Computed values

Task: estimate the r²SCAN+rVV10 result for an unsupported (001) nanosheet comprising 6 cationic layers of orthorhombic Pca21-ZrO$_{2}$ (polar axis c, 1×2 cell, with 2 × (OH⁻ added on the positive face and H⁺ added on the negative face), doped with 1 Nb for Zr and 1 N for O per 53 Å² cell, dopants in the outermost cation layer at the polarization's negative face) (remark: not checked against measurements).
Answer: Nb doping energy relative to monoclinic NbON as reactant and monoclinic ZrO$_{2}$ as product -0.714 eV per Nb